DFT results

With HSE06 at r2SCAN's lattice, we obtain for the Al–Si complex (Al_Ga–Si_Ga) in ZnGaInO4 in #10 (Ga and Zn ordered in rows, charge +1, C1 but nearly Cs symmetry, local vibrational mode: the 3rd highest of 6) (remark: its lab check passed, but had no case like this) a harmonic wavenumber of 827 cm-1.
With r2SCAN+rVV10 on rescaled r2SCAN geometries, we obtain for C trapped at a vacancy in V in #229 (remark: not checked against measurements; run without spin, though r2SCAN would give the crystal moments) a log10 of the vacancies per host atom needed to trap half of the C (100 °C) of -6.0, a log10 of the vacancies per host atom needed to trap half of the C (400 °C) of -3.8 and a log10 of the vacancies per host atom needed to trap half of the C (800 °C) of -2.7.